Computed values

formula & symmetry & system & method & remark & result & observed \\
\hline
Ag10AlCd & C2/m & - & TM & - & density of states N(E) averaged over approximately EF ± 0.4 eV 0.285 states/eV per atom & - \\
ZrNiBi & Cmcm & - & vdW-DF-cx & - & calculated band gap Eg 0.00 eV & - \\
Mo₅Ag₃ & Cmm2 & - & r2SCAN+SOC & - & calculated band gap Eg 0.00 eV & - \\
VSe2 & R-3m & on the lattice of SnSe2 & vdW-DF-C09 & - & density of states N(E) averaged over approximately EF ± 0.2 eV 1.193 states/eV per atom; spin polarization P close to the Fermi level 83.09 %; largest atomic spin magnetic moment 1.567 μB & - \\
CaMg2Hg3O6 & C2/m & - & GGA-PBEsol & - & volume 14.4 Å³/atom & - \\
Cd₆SSeTe₄ & Cm & - & Stillinger-Weber (force field) & without LO-TO splitting & maximum zone-center phonon frequency (no LO-TO splitting) 322 cm-1 & - \\
RbCrSe₂ & C2/c & - & r²SCAN & - & volume 31.5 Å³/atom & - \\
LaLuAl₂O₆ & P3̄m1 & at 20 GPa & HSE & - & lattice parameter a 3.411 angstrom; c 11.19 angstrom; crystal density 6.834 g cm⁻³; avg. NN distance rNN 1.886 angstrom; shortest La nearest-neighbour distance 2.287 angstrom; d_max from La to its first coordination shell 2.287 angstrom & - \\
Hf4ZrTiN4O6 & Cm & at 6 GPa & HSE & - & calculated minimum direct energy gap 3.754 eV; median energy of optical excitations 8.504 eV & - \\
BaMgZn2 & R3m & +2% uniaxial strain along [0001], other dimensions held & GGA-PBEsol & - & density of states N(E) averaged over approximately EF ± 0.2 eV 0.751 states/eV per atom; mean Fermi velocity ⟨vF⟩ 3.977 10⁵ m/s; E_strain 1.446 meV per atom; uniaxial tensile stress (negative in compression) 0.836 GPa & - \\
LaSH & P-6m2 & - & LDA & - & elastic stiffness coefficient c13 41.23 GPa; elastic stiffness coefficient c33 175.2 GPa; elastic stiffness coefficient c44 50.93 GPa; isotropic Poisson ratio (VRH) 0.244; longitudinal sound velocity vl (polycrystalline) 5.519 km s⁻¹; polycrystalline shear wave velocity 3.212 km s⁻¹ & - \\
Ta₂SnS₄Se₂ & P3m1 & - & HSE06+D3(BJ) & - & ΔEf -0.80 eV atom⁻¹ & - \\
anatase-type tin(IV) oxide & - & - & HSE & doubtful: it includes the strain energy of another functional's geometry & ΔEf -1.66 eV atom⁻¹ & SnO2 (rutile, P42/mnm): formation enthalpy = -138.8 kcal/mol \\
Ba₂Cu₂Cd₂O₅ & C2/m & - & AM05 & - & calculated minimum direct energy gap 0.652 eV & - \\
InAl₄PSb₄ & I4̄ & at 0.5 GPa & evGW0@r2SCAN & - & calculated minimum direct energy gap 2.104 eV & - \\
Zr2V2CN3 & Cmmm & - & MACE-MPA-0 (machine-learned potential) & without LO-TO splitting & maximum zone-center phonon frequency (no LO-TO splitting) 687 cm-1 & - \\